{"compound": "Y2Cu2Sn", "space_group": "Cmmm", "method": "WC", "density of states N(E) averaged over approximately E_F ± 0.2 eV [states/eV per atom]": 0.711}
{"compound": "CrFe2Pd2", "space_group": "I4/mmm", "system": "under 1.5 GPa", "method": "PBEsol+SOC", "remark": "doubtful: the result may owe much to the strain of another method's geometry", "density of states N(E) averaged over approximately E_F ± 0.2 eV [states/eV per atom]": 1.034, "largest single-site spin moment (m_max) [μB]": 2.526}